DFT results

Crystal  Space group  Theory  Volume [Å3/atom]
NaSrCmWO6  F-43m  DFT-r2SCAN  12.9